| compound | symmetry | functional | mass per unit volume [g/cm3] | average distance from each atom to its closest neighbor [Å] | a-axis lattice constant [Å] | c-axis lattice parameter [Å] | mean Sc-site bond distance (CN = 6) [Å] |
|---|---|---|---|---|---|---|---|
| Cu3In2O6Sc | P-3m1 | PBEsol | 5.832 | 1.905 | 3.273 | 17.22 | 2.131 |